Calculated properties

When CH2C(C)CH2* → CH2C(C)CH* + H* on Ru(10-15) is calculated with rev-vdW-DF2, the length of the breaking C-H bond in the transition state is 1.63 Å, the ν_imag of the transition state (magnitude, slab frozen) is 964 cm⁻¹, the net charge on the adsorbate at the saddle point (Bader partitioning) is -0.89 e and the zero-point energy correction to the forward activation energy is -0.16 eV. When the reaction Ir(MeCp)(chd)* → Ir(cyclo[C(CH2)CHCHCHCH])(chd)* + H* on Ir(111) (chd: 1,3-cyclohexadiene) is calculated with rev-vdW-DF2, the length of the breaking C-H bond in the transition state is 1.44 Å, the ν_imag of the transition state (magnitude, slab frozen) is 787 cm⁻¹, the net charge on the adsorbate at the saddle point (Bader partitioning) is 0.31 e and the zero-point energy correction to the forward activation energy is -0.09 eV. We ran rev-vdW-DF2 on CHNC* + O* -> CNC* + OH* on Co (0001) and found that its length of the breaking C-H bond in the transition state is 1.46 Å, its TS H···O distance (bond formation) is 1.26 Å, its ν_imag of the transition state (magnitude, slab frozen) is 1636 cm⁻¹, its net charge on the adsorbate at the saddle point (Bader partitioning) is -1.69 e and its zero-point energy correction to the forward activation energy is -0.15 eV. We ran rev-vdW-DF2 on the decomposition step of surface-bound cyclic C(CCH2)CHCH(O)CHCHCH to cyclic C(CCH)CHCH(O)CHCHCH plus adsorbed H on Mo(111) and found that its length of the breaking C-H bond in the transition state is 1.50 Å, its ν_imag of the transition state (magnitude, slab frozen) is 1061 cm⁻¹, its net charge on the adsorbate at the saddle point (Bader partitioning) is -2.54 e and its zero-point energy correction to the forward activation energy is -0.22 eV. When CH2CHCH* + O* -> CH2CCH* + OH* on Cu (111) is calculated with rev-vdW-DF2, the length of the breaking C-H bond in the transition state is 1.30 Å, the TS H···O distance (bond formation) is 1.32 Å, the ν_imag of the transition state (magnitude, slab frozen) is 1411 cm⁻¹, the net charge on the adsorbate at the saddle point (Bader partitioning) is -1.19 e and the zero-point energy correction to the forward activation energy is -0.15 eV. When the reaction Ni(Cp)* → Ni(cyclo[CCHCHCHCH])* + H* on Ni-terminated δ-Ni2Si(100) (axes b < a < c) is calculated with rev-vdW-DF2, the length of the breaking C-H bond in the transition state is 1.91 Å, the ν_imag of the transition state (magnitude, slab frozen) is 489 cm⁻¹, the net charge on the adsorbate at the saddle point (Bader partitioning) is -0.72 e and the zero-point energy correction to the forward activation energy is -0.18 eV. When the loss of one H atom from adsorbed CH3CH(CH3)CH3 to the Al/Co-terminated CoAl(110) surface, leaving CH3CH(CH2)CH3* and H* is calculated with rev-vdW-DF2, the length of the breaking C-H bond in the transition state is 1.57 Å, the ν_imag of the transition state (magnitude, slab frozen) is 940 cm⁻¹, the net charge on the adsorbate at the saddle point (Bader partitioning) is -0.26 e and the zero-point energy correction to the forward activation energy is -0.13 eV. We ran rev-vdW-DF2 on CH3CH2CH2* → CH3CHCH2* + H* on the Si-terminated TaSi2(10-12) surface and found that its length of the breaking C-H bond in the transition state is 1.68 Å, its ν_imag of the transition state (magnitude, slab frozen) is 942 cm⁻¹, its net charge on the adsorbate at the saddle point (Bader partitioning) is -1.03 e and its zero-point energy correction to the forward activation energy is -0.16 eV. We ran rev-vdW-DF2 on CH2CCHC(CH2)O* → CH2C(O)CHCCH* + H* on the Sc/Si-terminated ScSi(010) surface (lattice constants c < a < b) and found that its length of the breaking C-H bond in the transition state is 1.57 Å, its ν_imag of the transition state (magnitude, slab frozen) is 953 cm⁻¹, its net charge on the adsorbate at the saddle point (Bader partitioning) is -2.99 e and its zero-point energy correction to the forward activation energy is -0.14 eV. When the reaction CH3O* → HCHO* + H* on Si-terminated MnP-type RhSi(011) (axes b < a < c) is calculated with rev-vdW-DF2, the length of the breaking C-H bond in the transition state is 1.66 Å, the ν_imag of the transition state (magnitude, slab frozen) is 764 cm⁻¹, the net charge on the adsorbate at the saddle point (Bader partitioning) is -0.78 e and the zero-point energy correction to the forward activation energy is -0.17 eV. We ran rev-vdW-DF2 on the loss of one H atom from adsorbed CH3C(CH)CH2 to the Al/Rh-terminated RhAl(110) surface, leaving CH2C(CH)CH2* and H* and found that its length of the breaking C-H bond in the transition state is 1.84 Å, its ν_imag of the transition state (magnitude, slab frozen) is 349 cm⁻¹, its net charge on the adsorbate at the saddle point (Bader partitioning) is -1.05 e and its zero-point energy correction to the forward activation energy is -0.19 eV. We ran rev-vdW-DF2 on CCHCHCO* → CCCHCO* + H* on W(110) and found that its length of the breaking C-H bond in the transition state is 1.47 Å, its ν_imag of the transition state (magnitude, slab frozen) is 944 cm⁻¹, its net charge on the adsorbate at the saddle point (Bader partitioning) is -2.15 e and its zero-point energy correction to the forward activation energy is -0.17 eV. We ran rev-vdW-DF2 on CH3C(C)CH3* → CH3C(C)CH2* + H* on Rh(111) and found that its length of the breaking C-H bond in the transition state is 1.54 Å, its ν_imag of the transition state (magnitude, slab frozen) is 869 cm⁻¹, its net charge on the adsorbate at the saddle point (Bader partitioning) is -0.26 e and its zero-point energy correction to the forward activation energy is -0.14 eV. We ran rev-vdW-DF2 on the reaction CH3NH2* → CH2NH2* + H* on Si-terminated C54-TiSi2(111) (remark: the barrier may be too low, as DFT didn't follow the whole path) and found that its length of the breaking C-H bond in the transition state is 1.67 Å, its ν_imag of the transition state (magnitude, slab frozen) is 471 cm⁻¹, its net charge on the adsorbate at the saddle point (Bader partitioning) is -0.74 e and its zero-point energy correction to the forward activation energy is -0.17 eV. We ran rev-vdW-DF2 on CH3CHCH* → CH3CCH* + H* on the Al-terminated RuAl(100) surface and found that its length of the breaking C-H bond in the transition state is 1.86 Å, its ν_imag of the transition state (magnitude, slab frozen) is 607 cm⁻¹, its net charge on the adsorbate at the saddle point (Bader partitioning) is -2.15 e and its zero-point energy correction to the forward activation energy is -0.17 eV. We ran rev-vdW-DF2 on the loss of one H atom from adsorbed CH2CH to the Al/Ni-terminated NiAl(110) surface, leaving C2H2* and H* and found that its length of the breaking C-H bond in the transition state is 1.66 Å, its ν_imag of the transition state (magnitude, slab frozen) is 736 cm⁻¹, its net charge on the adsorbate at the saddle point (Bader partitioning) is -1.34 e and its zero-point energy correction to the forward activation energy is -0.13 eV.